DFT results

HSE gives monoclinic GeO2 (space group P21/c, monoclinic) a HSE06 Young's modulus of 381 GPa, a modulus of rigidity from HSE06 of 152 GPa and a bulk modulus of 259 GPa. As measured, GeO2 (amorphous) has a Young's modulus of 43 GPa. As measured, GeO2 (amorphous, vitreous) has a shear modulus of 18.1 GPa (298 K). As measured, GeO2 (rutile, P42/mnm) has a bulk modulus of 265 GPa (single crystal, isothermal, K' assumed 4, diamond anvil cell XRD). HSE gives SrNi4O8 (space group R-3m) a HSE06 Young's modulus of 142 GPa, a modulus of rigidity from HSE06 of 56 GPa, a Heyd–Scuseria–Ernzerhof (HSE06) bulk modulus B of 105 GPa and a specific Young's modulus of 31.3 GPa cm³/g.